Task: estimate the HSE06 at r²SCAN's lattice result for Al on Sc's site next to F on O's site in cubic Sc2O3 in Ia-3 (charge 0, C1 symmetry).
Answer: interatomic distance d_Al–O from the defect Al, averaged over 2 adjacent O atoms 1.910 Å and F-Al bond distance at the defect site 1.987 Å